RPBE on rescaled r2SCAN geometries run on ditungsten nitride (W2N) [I4_1/amd], unsupported Ø 0.59 nm nanowire with [001] axial orientation, made, W12N6 per period, 18 atoms in total (remark: this method missed its lab check on elements' work functions; counted from a Fermi level inside its gap) finished: work function Φ = 3.62 eV
RPBE on rescaled r2SCAN geometries run on rhodium (Rh) [Fm-3m], free-standing (100) nanofilm (thickness 1.14 nm), 6 layers of atoms, upper face decorated with ordered chlorine adatoms at an areal density of 6.9 nm⁻² (remark: this method missed its lab check on elements' work functions) finished: (Φ_top + Φ_bottom)/2 = 4.86 eV
r²SCAN run on OsAl [Pm-3m], unsupported Ø 1.17 nm nanowire with [100] axial orientation, made, Al12Os12 per period, 24 atoms in total (remark: this method missed its lab check on elements' work functions; magnetic here, unlike the bulk, perhaps spuriously) finished: work function Φ = 4.73 eV
rev-vdW-DF2//r2SCAN+rVV10 run on initially bare NiSi(010), in the setting Pnma, whose b is the shortest axis, after adsorbing 14.2 Br per nm², 1.13 nm² cell (remark: a rebuilt layer, which a real surface needn't reach; the starting surface has a lower form) finished: Φ = 4.76 eV, change in work function from the unmodified surface = -0.11 eV